Computed values

r2SCAN+D3(BJ) predicts that ScLi₂CsBr₆ (R3̄, #148) has a formation energy of -2.08 eV/atom.

DFT (LDA) gives Ga₂CuZr (P4/nmm, #129) a formation energy of -0.41 eV/atom.

DFT (r2SCAN) gives In₆Pd (P4/mmm, #123) a formation energy of -0.16 eV/atom.

hybrid DFT (HSE06) predicts that Au₂MgSiSe₄ (I4̄2m, #121) has a formation energy of -0.47 eV/atom.

SevenNet-0 (machine-learned potential) gives MoZrC₂ (R3m, #160) a formation energy of -0.30 eV/atom.

DFT (r2SCAN) gives Ga₂In₂NSb₃ (P3m1, #156) a formation energy of 0.19 eV/atom.

optB86b-vdW gives In₂ZnCu₂Se₅ (Cm, #8) (remark: doubtful: it includes the strain energy of another functional's geometry) a formation energy of -0.44 eV/atom.

DFT (PBEsol) predicts that TaVC (P31m) has a formation energy of -0.54 eV/atom.

revTPSS gives AlInPSb (Pmc2₁, #26) (remark: doubtful: it includes the strain energy of another functional's geometry) a formation energy of -0.15 eV/atom.

hybrid DFT (HSE06) predicts that AuCu4In (P3m1) has a formation energy of 0.12 eV/atom.

hybrid DFT (HSE06) gives MgBa₃O₄ (Pmmm, #47) a formation energy of -2.37 eV/atom.

PET-OMat-S (machine-learned potential) predicts that ScYGe (P4/nmm, #129) has a formation energy of -0.74 eV/atom.

hybrid DFT (HSE06) predicts that C₃Si₅ (R3m, #160) has a formation energy of 0.06 eV/atom.

N12 gives Nb5As2P3 (P-6m2) a formation energy of -1.09 eV/atom.

SCAN predicts that Al₃In₂CuY₃ (P6̄2m, #189) has a formation energy of -0.62 eV/atom.

PET-OMAD-S (machine-learned potential) predicts that Al₂ZnCa (R3̄m, #166) has a formation energy of -0.16 eV/atom.

DFT (r2SCAN) predicts that Re2As3P5 (P1) has a formation energy of -0.21 eV/atom.

hybrid DFT (HSE06) gives Al₂Na₂SeS₃ (P1, #1) a formation energy of -1.29 eV/atom.

TM predicts that SnTiS₂Se₂ (Pm, #6) (remark: doubtful: it includes the strain energy of another functional's geometry) has a formation energy of -0.84 eV/atom.

hybrid DFT (HSE06) gives Mg2SnGeP4 (I-4) (remark: doubtful: it includes the strain energy of another functional's geometry) a formation energy of -0.38 eV/atom.

DFT (LDA) gives GaNb₂P (R3̄m, #166) (remark: doubtful: it includes the strain energy of another functional's geometry) a formation energy of -0.49 eV/atom.

r2SCAN+D3(BJ)-ATM gives Fr2RbH3 (I4/mmm) a formation energy of -0.23 eV/atom.

PET-OMAD-S (machine-learned potential) gives AgCu (Pmmn, #59) a formation energy of 0.12 eV/atom.

DFT (r2SCAN) gives Ni₅Ge (C2/m, #12) a formation energy of -0.12 eV/atom.